Simulation summary

Calculations on HIY (#166) with r2SCAN+rVV10 yield a sliding barrier ΔE_slide of 1.02 meV/Å^2 and a barrier height for layer gliding (at the higher-barrier gap where there are two) of 1.02 meV/Å^2.
With r2SCAN+rVV10, we obtain for AsNaSn (#186) a sliding barrier ΔE_slide of 8.42 meV/Å^2 and a barrier height for layer gliding (at the higher-barrier gap where there are two) of 8.42 meV/Å^2.
Calculations on FeOCl-type BrNTi with rev-vdW-DF2 yield a sliding barrier ΔE_slide of 3.40 meV/Å^2 and a barrier height for layer gliding (at the higher-barrier gap where there are two) of 3.40 meV/Å^2.
With r2SCAN+D4, we obtain for Ga3AsO6 (P-3) a sliding barrier ΔE_slide of 2.67 meV/Å^2 and a barrier height for layer gliding (at the higher-barrier gap where there are two) of 2.67 meV/Å^2.